First-principles data

## double perovskite Sr2MgUO6 (111)
DFT-r2SCAN results
surface energy: 1.14 J/m2

## Ti3Si2 in P4/mbm, (111) surface
DFT-r2SCAN results
surface energy: 2.26 J/m2

## SrPt4P6 (110) in C2/c, No. 15
DFT-r2SCAN results
remark: may be polar
surface energy: 1.36 J/m2

## CaTaO2N (001) in Pna21, No. 33
DFT-r2SCAN results
surface energy: 1.09 J/m2

## AuSbS (010) in Pnma, No. 62
DFT-r2SCAN results
surface energy: 0.08 J/m2

## Zr4BN3 (01-18) in R-3m, No. 166
r²SCAN+rVV10 results
surface energy: 1.75 J/m2

## Mo6GaGe (100) in Pm-3, No. 200
DFT-r2SCAN results
surface energy: 2.66 J/m2

## Fe5Ge (31-1) in C2/m, No. 12
DFT-r2SCAN results
surface energy: 2.30 J/m2

## Ta4VGe3 in I4/mcm, (411) surface
DFT-r2SCAN results
surface energy: 2.22 J/m2

## Fe2AlB2 in Cmmm, (061) surface
DFT-r2SCAN results
surface energy: 2.40 J/m2

## SrGa2 (0001) in P6/mmm, No. 191
r²SCAN+rVV10 results
surface energy: 1.20 J/m2

## La2Cu2Al (011) in Immm, No. 71
r²SCAN+rVV10 results
surface energy: 1.05 J/m2

## SrPtIn (100) in Pnma, No. 62
DFT-r2SCAN results
surface energy: 0.88 J/m2

## ZrFeIr in Imma, (011) surface
DFT-r2SCAN results
surface energy: 2.44 J/m2

## α-CoV2O6 (20-1)
r²SCAN+U+rVV10 results
surface energy: 1.11 J/m2

## A15 Nb3Ge (100)
DFT-r2SCAN results
surface energy: 2.18 J/m2

## RhNbO4 (100) in I41md, No. 109
DFT-r2SCAN results
surface energy: 1.06 J/m2

## CoCu3Al4 (103) in P4/mmm, No. 123
DFT-r2SCAN results
surface energy: 1.48 J/m2

## Ca3Ta2O8 (211) in I41/a, No. 88
DFT-r2SCAN results
surface energy: 1.01 J/m2

## Na3Mg2SbS6 in C2/m, (10-1) surface
DFT-r2SCAN results
surface energy: 0.38 J/m2

## Ag16OsTa15O48 (01-12) in R-3, No. 148
DFT-r2SCAN results
remark: may be polar
surface energy: 1.30 J/m2

## Sc2C (0001) in P-3m1, No. 164
r²SCAN+rVV10 results
surface energy: 1.18 J/m2

## Ca7PdF16 (10-11) in R-3m, No. 166
DFT-r2SCAN results
surface energy: 0.51 J/m2

## ScPd6Cu (110) in Fm-3m, No. 225
DFT-r2SCAN results
surface energy: 1.65 J/m2

## La7Cu16CoO32 (001) in P1, No. 1
DFT-r2SCAN results
surface energy: 1.04 J/m2

## Rb8Na15AgSb8Se32 (100) in I-4, No. 82
DFT-r2SCAN results
surface energy: 0.34 J/m2

## W2CuAl5 (001) in P4/mmm, No. 123
DFT-r2SCAN results
surface energy: 2.21 J/m2

## Mg2GaSbN4 (230) in Pmn21, No. 31
DFT-r2SCAN results
surface energy: 1.47 J/m2

## Sc6Cu2O (11-2) in P21/c, No. 14
DFT-r2SCAN results
surface energy: 1.60 J/m2

## LaNi4(AsO3)(AsO5)(AsO4) in P1, No. 1, (11-1) surface plane
r²SCAN+U+rVV10 results
surface energy: 1.01 J/m2

## Lu12BiSb3O28 (101) in C2/m, No. 12
DFT-r2SCAN results
surface energy: 1.03 J/m2

## AgCdAlTe3 (010) in Cm, No. 8
DFT-r2SCAN results
surface energy: 0.26 J/m2